| crystal | symmetry | system | theory | remark | phonon thermal conductivity in the a direction inside one 100 nm grain [W m-1 K-1] | lattice thermal conductivity κ_L of an individual 100 nm crystallite along the b axis [W m-1 K-1] | c-axis lattice thermal conductivity of a single 100 nm grain [W m-1 K-1] |
|---|---|---|---|---|---|---|---|
| Gd2MoO3(SeO3)3 | P-1 | at 600 K | r2SCAN | - | 1.7 | 1.6 | 1.3 |
| NaYMgWO6 | P21, No. 4 | T = 600 K | r2SCAN | - | 2.2 | 2.3 | 1.9 |
| vanadium dioxide(A) | P4/ncc, No. 130 | T = 600 K | r2SCAN+U | - | 2.9 | 2.9 | 4.2 |
| NaAcS2 | I41/amd, No. 141 | T = 300 K | r2SCAN+rVV10 | - | 1.6 | 1.6 | 0.76 |
| Mg2ZnMnO4 | I-42m | at 600 K | r2SCAN+U | - | 13 | 13 | 8.0 |
| CuFeF6 | R-3, No. 148 | T = 600 K | r2SCAN+U | - | 3.6 | 3.6 | 5.0 |
| vanadium dioxyfluoride (VO2F) | Pnma, No. 62 | T = 300 K | r2SCAN+rVV10 | - | 1.2 | 8.3 | 2.6 |
| Sc4GeTe4 | C2/m, No. 12 | T = 300 K | r2SCAN+rVV10 | - | 2.5 | 4.1 | 2.3 |
| GeSi2S6 | C2/c, No. 15 | T = 600 K | r2SCAN | - | 1.4 | 1.2 | 1.1 |
| BaPt4As6 | C2/c, No. 15 | T = 300 K | r2SCAN | - | 4.9 | 4.9 | 3.9 |
| orthorhombic inverse perovskite Ca3GeO | Pnma, No. 62 | T = 600 K | r2SCAN | - | 1.5 | 1.4 | 1.5 |
| Ba4Ir3NbO12 | R-3m | at 300 K | r2SCAN | - | 3.0 | 3.0 | 4.2 |
| Al4C2SeS | I-4, No. 82 | T = 300 K | r2SCAN | - | 16 | 16 | 12 |
| MgTeO4 | P21/c, No. 14 | T = 600 K | r2SCAN | - | 4.7 | 6.3 | 8.3 |
| BaCa2Sb2 | P-3m1, No. 164 | T = 300 K | r2SCAN+rVV10 | - | 2.2 | 2.2 | 2.4 |
| CdBe4Te5 | I-4m2 | at 300 K | r2SCAN+rVV10 | - | 8.0 | 8.0 | 1.8 |
| BaGa2Ge2O8 | P21/c, No. 14 | T = 600 K | r2SCAN | - | 1.2 | 1.2 | 1.1 |
| SrCr2O4 | Pmmn, No. 59 | T = 600 K | r2SCAN+U | - | 7.2 | 3.0 | 7.5 |
| monoclinic Cu2SiS3 | Cc | at 300 K | r2SCAN | - | 1.8 | 1.6 | 2.3 |
| CaInF3 | R3m, No. 160 | T = 300 K | r2SCAN | - | 1.5 | 1.5 | 1.4 |
| NiPtS4 | P2/m, No. 10 | T = 300 K | r2SCAN+rVV10 | - | 24 | 37 | 3.5 |
| CdBeO2 | I-42d, No. 122 | T = 300 K | r2SCAN | - | 5.4 | 5.4 | 4.6 |
| FeGe | C2/m | at 300 K | r2SCAN | metallic, and in good metals electrons carry most of the heat; the lattice part leaves out scattering by electrons, so may be too high | 2.1 | 4.2 | 4.5 |
| ZnPtIrO6 | P-31c, No. 163 | T = 600 K | r2SCAN | - | 3.0 | 3.0 | 1.6 |
| SrAl2SiO3N2 | P212121 | at 300 K | r2SCAN | - | 2.6 | 2.6 | 1.9 |
| Ca2MoN3 | P-1, No. 2 | T = 600 K | r2SCAN | - | 1.5 | 1.9 | 1.9 |
| CaLa2ZrO6 | R3, No. 146 | T = 300 K | r2SCAN | - | 2.7 | 2.7 | 2.3 |
| AgCrZrS4 | Imma, No. 74 | T = 600 K | r2SCAN | - | 1.1 | 1.2 | 0.70 |
| MnTiTeO6 | P-31c, No. 163 | T = 300 K | r2SCAN+U | - | 4.6 | 4.6 | 2.8 |
| Zn2TeSe | R3m, No. 160 | T = 600 K | r2SCAN+rVV10 | - | 3.4 | 3.4 | 3.0 |
| BaSr2In6O12 | P-6, No. 174 | T = 600 K | r2SCAN | - | 1.6 | 1.6 | 3.5 |
| MnFeS2 | P-4m2, No. 115 | T = 600 K | r2SCAN+rVV10 | - | 4.5 | 4.5 | 0.79 |